Task: estimate the DFT (LDA) result for NbCu3Se4 in I-42m, no. 121 (remark: doubtful: the gap is so narrow that the bands may be inverted).
Answer: hole mass (harmonic mean over directions) 0.546 m_e